DFT (r2SCAN) run on GaO4Zn3(112) surface in No. 121 (remark: on the Zn3Ga side of (112), with the saddle 0.12 eV below the gas) finished: r2SCAN E_act for surface dissociation of NH3 (gas-phase initial state) = 0.00 eV
r²SCAN+U run on ilmenite-type CuO3V in No. 148 finished: shear modulus μ = 31 GPa, elastic modulus = 86 GPa
r²SCAN+rVV10 run on Mg4Sb2Te in No. 122 finished: net spin moment = 0.00 μB/atom
DFT (r2SCAN) run on GaVF6 in R-3, (01-12) surface finished: semilocal ionisation potential IP = E_vac − EV = 7.33 eV, electron affinity Eea calculated with a semilocal XC functional = 6.22 eV
DFT (r2SCAN) run on As7C8LiTi16 in No. 187 finished: density ρ = 5.44 g/cc, formation energy with respect to competing phases = 90 meV per atom, atomization energy per atom = 5.86 eV per atom, N(EF) = 0.52 per eV per atom
DFT (r2SCAN) run on Fe5Ga2Si in No. 139 finished: average energy of a set of vacancies = 1.08 eV
DFT (r2SCAN) run on Ge4Tm2V3 in No. 14 (remark: 4f moments left out) finished: largest atomic magnetic moment = 1.65 μB, Js = 0.00 T, absolute spin polarisation at the Fermi level = 0.00 %, energy of the lowest non-ferromagnetic order relative to the ferromagnetic state = -89 meV per magnetic atom
r²SCAN+rVV10 run on SSe3Zn4 in No. 121 finished: formation energy = -0.86 eV per atom